{"formula": "unsupported (001) nanosheet comprising 6 cationic layers of m-HfO2 (P21/c)", "case": "2 O replaced by NH on each surface per 26 Å² cell", "xc": "r²SCAN on r²SCAN+rVV10 geometries", "remark": "not checked against measurements; sensitive to the arrangement of H", "magnitude of the vacuum potential step across the slab [eV]": 0.00}
{"formula": "a free-standing (110) film of 8 cation layers cut from polar orthorhombic (Pca21) Hf0.5Zr0.5O2", "case": "polar axis c, Hf and Zr in alternate planes, with 4 H2O taken up on each face per 37 Å² cell", "xc": "LDA on r²SCAN+rVV10 geometries", "remark": "not checked against measurements; some molecules are loosely bound and turn easily; sensitive to the arrangement of H", "magnitude of the vacuum potential step across the slab [eV]": 0.00}
{"formula": "freestanding (110)-oriented ZrO2 thin film 8 cation layers thick, cut from the ferroelectric orthorhombic Pca2_1 phase", "case": "polar axis [001], NH occupying surface O sites at a coverage of 3 per 37 Å² on each face", "xc": "PBEsol on r²SCAN+rVV10 geometries", "remark": "not checked against measurements; sensitive to the arrangement of H", "magnitude of the vacuum potential step across the slab [eV]": 0.41}